PBEsol ΔSCF on r2SCAN+rVV10 geometries run on amorphous HfO2 with 6.7 OH per nm², C atom (bonded to N and 3 C) of intact adsorbed tBuNH2, coverage 0.84 per nm² (remark: its lab check passed, but had no case like this; one small patch, and a learned potential made the glass) finished: core-level C 1s binding energy (from the vacuum level of the adsorbate-free surface, calibrated to one measured line) = 291.05 eV
HSE06 ΔSCF on r2SCAN+rVV10 geometries run on (0001) surface of β-Si3N4 with 6.0 F/nm² and 6.0 NH/nm², C atom (in C2H5; bonded to 3 H and C) of reacted AlEt3 (split into C4H10AlF (with F from the slab, on F) and C2H5 (on Si)), coverage 0.67 per nm² (remark: its lab check passed, but had no case like this; other products may be lower) finished: core-level C 1s binding energy (from the vacuum level of the adsorbate-free surface, calibrated to one measured line) = 290.26 eV
HSE06 ΔSCF on r2SCAN+rVV10 geometries run on SiO2 (amorphous, Si-CH3 coverage 4.1 nm⁻²), C atom (bonded to 3 H and C; one of 4 alike) of intact adsorbed Hf(OEt)4, coverage 0.34 per nm² (remark: its lab check passed, but had no case like this; one small patch, and a learned potential made the glass) finished: core-level C 1s binding energy (from the vacuum level of the adsorbate-free surface, calibrated to one measured line) = 289.43 eV